DFT results

Within r²SCAN+rVV10, an isolated slab with 6 metal-atom layers built from bulk ferroelectric Pca21 ZrO2 in the (100) orientation (c-polar, 1×2 surface cell (51 Å²), clean faces, 1 Zn_Zr + 1 V_O, in the middle of the film) (remark: not checked against measurements; the doped film is only metastable; includes a rearrangement of a face) is found to have a ΔE_sol for host + wurtzite ZnO → doped host + monoclinic ZrO2 of 1.754 eV per Zn and a vacuum-level step change abs(ΔE_vac(doped) − ΔE_vac(undoped)) of 0.17 eV. Within r²SCAN+rVV10, a substrate-free (100) film of beta-Ga2O3 (C2/m) made up of 6 cationic layers (Miller indices for a 12.2 × 3.0 × 5.8 Å cell, 2×1 supercell, unpassivated, 2 Zn_Ga + 1 V_O per 35 Å² cell, dopants in the subsurface cation layer) (remark: not checked against measurements) is found to have a solution energy (taking up wurtzite ZnO and giving off β-Ga2O3) of 0.867 eV per Zn and a change in the vacuum level difference across the slab relative to the undoped slab (surface closer to the dopants minus surface farther away) of -0.09 eV. Within PBEsol on r²SCAN+rVV10 geometries, a slab model of the monoclinic Hf0.5Zr0.5O2 (001) surface (P21/c, free-standing, 6 cation layers) (2×1 cell with Hf and Zr in alternating planes, unpassivated surfaces, 1 Zn replacing Hf and 1 O vacancy per 53-Å² cell, dopants in cation layer 2 counted from the side with the lower vacuum level before doping) (remark: not checked against measurements) is found to have a ΔE_sol for host + wurtzite ZnO → doped host + monoclinic HfO2 of 0.821 eV per Zn and a vacuum-level shift on doping at the face where the level was initially higher minus that at the face where it was initially lower of -0.45 eV.